## Cl2F2InRb in P4/mmm
DFT-r2SCAN results
volume: 24.4 A^3/atom

## MoNi in P4/mmm
DFT-r2SCAN results
formation energy: 0.06 eV per atom

## HgP2 in C2/m
DFT (LDA) results
D(E) averaged from about 0.2 eV below to about 0.2 eV above EF: 0.370 states/eV per atom
average band velocity magnitude at EF: 7.600 10⁵ m/s

## Pd3W in I4/mmm, external pressure of 5 GPa
PET-OMat-S (machine-learned potential) results
volume: 14.8 A^3/atom